full-Heusler Fe₂VAl | r2SCAN | modulus of elasticity in shear: 164 GPa | Young's modulus E: 400 GPa
Ti₃SiC₂ [P6₃/mmc] | r2SCAN | ρ(300 K) for 8 nm × 8 nm wire (r2SCAN, SOC-corrected where applicable): 32.6 μΩ·cm | electron Drude lifetime τ_D at T = 300 K from r2SCAN, with spin–orbit correction if any: 14.2 fs | ρ_ph(77 K) from Ziman's formula (r2SCAN, with any SOC correction): 1.69 μΩ·cm | plasma frequency (r2SCAN, with any SOC correction): 4.28 eV | d ln ρ_e-ph/dT at T = 300 K (r2SCAN, SOC-corrected where applicable): 0.440 % per K | resistivity anisotropy ρ_max/ρ_min (r2SCAN, with any spin-orbit correction): 1.34
PbLu₂Te₄ [P2/m] | Boltzmann equation in r²SCAN+rVV10 | off-diagonal share of the lattice thermal conductivity at 300 K from r2SCAN Boltzmann transport: 6.68 % | κ_L anisotropy (max/min) at 300 K from the r²SCAN phonon BTE: 1.73 | lowest directional κ_L at 300 K (r2SCAN, phonon BTE): 1.10 W/m-K | average phonon linewidth-to-frequency ratio at 300 K from the Boltzmann transport equation with r2SCAN: 2.38 % | isotropic average of the lattice thermal conductivity tensor at 300 K (Boltzmann transport, r2SCAN meta-GGA): 1.52 W/m-K
Cu₂Al₂TeSe₃ [C2] | an optimally tuned hybrid with spin-orbit coupling | calculated band-gap energy: 2.27 eV